First-principles data

According to HSE06 with spin–orbit coupling, the GaAs/Ga$_{0.625}$Al$_{0.375}$As interface (substrate: GaAs(110)) has an electron barrier from GaAs into Ga0.625Al0.375As of 0.295 eV, a hole barrier from GaAs into Ga0.625Al0.375As of 0.212 eV, a theoretical energy gap of GaAs of 1.304 eV and a theoretical energy gap of Ga0.625Al0.375As of 1.811 eV. At the r2SCAN+rVV10 level, tetragonal IrO$_{2}$(100) covered by orthorhombic W$_{2}$C(010) shows a work of interfacial separation of 4.84 J/m2, a closest atomic contact across the interface of 1.96 angstrom and a work function of W$_{2}$C minus that of IrO$_{2}$ of -1.36 eV. According to r2SCAN+rVV10 with HSE06 band edges, the La(111)/orthorhombic perovskite-structured LaScO$_{3}$(100) interface has an n-type Schottky barrier of 1.38 eV. At the r2SCAN+rVV10 level, monoclinic TaSb$_{2}$(20$\bar{1}$) covered by hexagonal C(0001) shows a work of interfacial separation of 0.31 J/m2, a closest atomic contact across the interface of 3.46 angstrom and a work function of C minus that of TaSb$_{2}$ of -0.71 eV. At the r2SCAN with HSE06 band edges level, YAg on top of β-Ga$_{2}$O$_{3}$(001) (remark: this method failed its lab check) shows an n-type Schottky barrier of -0.14 eV and a p-type Schottky barrier of 4.32 eV. At the r2SCAN+rVV10 level, trigonal Pd$_{3}$P$_{2}$S$_{8}$(0001) covered by tetragonal MoSi$_{2}$(110) (remark: this method failed a lab check: work of separation) shows a work of interfacial separation of 0.23 J/m2. At the HSE level, S in place of Si at the interface of NiSi(001) on Si(001) (1.12×10¹⁴ per cm²) (remark: a nearly equal site gives another shift; an idealized interface; the same calculation in r2SCAN failed its lab check) shows a Schottky barrier height change for electrons relative to the clean interface of -0.32 eV. According to r2SCAN+rVV10 with HSE06 band edges, the Mo(110)/spinel-structured ZnAl$_{2}$O$_{4}$(001) interface has an n-type Schottky barrier of 2.21 eV. At the r²SCAN level, crystalline W3Ir on amorphous HfSiO4 with 7 O/nm² between them (remark: a learned potential made the glass; this method failed its lab check) shows an effective work function of 5.432 eV. According to r2SCAN+rVV10 with HSE06 band edges, a cubic ZrW$_{2}$(110)/rhombohedral ZnSnF$_{6}$(01$\bar{1}$2) stack (remark: this method failed a lab check: a barrier's change between two metals on one substrate) has an n-type Schottky barrier of 0.71 eV and a p-type Schottky barrier of 5.61 eV. According to a dielectric-dependent hybrid with spin–orbit coupling, the PbTiO$_{3}$/Ag$_{0.5}$K$_{0.5}$TaO$_{3}$ interface (substrate: PbTiO$_{3}$(001)) has a hole barrier from PbTiO3 into Ag0.5K0.5TaO3 of 0.899 eV, a theoretical energy gap of PbTiO$_{3}$ of 2.467 eV and a theoretical energy gap of Ag0.5K0.5TaO3 of 3.589 eV. According to r2SCAN with hybrid band edges, a film of a-Ga$_{0.6}$Sc$_{0.4}$O$_{1.5}$ on GaN (remark: a learned potential made the glass) has a hole injection barrier of 1.173 eV.